Simulation summary

Ge dangling bond backed by Ge_2O, with added SH, in the interface region of HfO2 on a Ge(001) substrate, bottom interface Ge(001)/HfO2, no. 2, 0.3 Å on the Ge side
functional: r2SCAN meta-GGA
remark: one site in one model; this method missed its lab check
r(S-H) at charge 0: 1.355 Å
harmonic S-H stretch wavenumber, charge state 0: 2478 1/cm
anharmonically corrected S-H stretching frequency, q = 0: 2307 1/cm
harmonic ω(S-D) at charge state 0: 1780 1/cm
S-D local vibrational mode (LVM) frequency with anharmonic correction, charge state 0: 1693 1/cm

a Si dangling bond (backed by three C) with added SH near the interface of Al2O3 on 4H-SiC(0001), 0.9 Å into the 4H-SiC from interface 1, the Si face, (0001), of 4H-SiC against Al2O3
functional: r2SCAN meta-GGA
remark: one site in one model; the passivant also bonds to other atoms; its depth differs with its charge; this method missed its lab check
r(S-H) at charge 0: 1.340 Å
harmonic S-H stretch wavenumber, charge state 0: 2647 1/cm
anharmonically corrected S-H stretching frequency, q = 0: 2533 1/cm
harmonic ω(S-D) at charge state 0: 1901 1/cm
S-D local vibrational mode (LVM) frequency with anharmonic correction, charge state 0: 1842 1/cm